Simulation summary

Cs4SnGe3Br12 in Im-3m by r2SCAN+rVV10 → electron density of states mass 0.78 m_e, effective density of conduction states at 300 K 1.7e+19 per cm³, distance to the next conduction band 0.00 eV, hole mass 0.056 m_e, hole density of states mass 0.049 m_e, effective density of valence states at 300 K 2.7e+17 per cm³
Ca3SbAs in Cmce by r2SCAN+rVV10 → electron density of states mass 0.18 m_e, effective density of conduction states at 300 K 2e+18 per cm³, distance to the next conduction band 1.08 eV, hole mass 0.59 m_e, hole density of states mass 0.96 m_e, effective density of valence states at 300 K 2.3e+19 per cm³
K4SrSi3O9 in Ama2 by r2SCAN meta-GGA → electron density of states mass 0.48 m_e, effective density of conduction states at 300 K 8.3e+18 per cm³, distance to the next conduction band 1.20 eV, hole mass 44 m_e, hole density of states mass 21 m_e, effective density of valence states at 300 K 2.4e+21 per cm³
Sr3AsP2 in P-62m by r2SCAN+rVV10 → electron density of states mass 0.50 m_e, effective density of conduction states at 300 K 8.7e+18 per cm³, distance to the next conduction band 0.14 eV, hole mass 0.66 m_e, hole density of states mass 1.0 m_e, effective density of valence states at 300 K 2.7e+19 per cm³